DFT (r2SCAN) gives tetragonal Cd1 Pb3 S1 Se3 [P4mm] (under biaxial strain of +0.5% in the (001) plane) a volume of 28 Å³ per atom.
optPBE-vdW predicts that orthorhombic Na2 Pt1 S2 [Immm] (ε_[010] = -0.8%, uniaxial) has a volume of 20 Å³ per atom.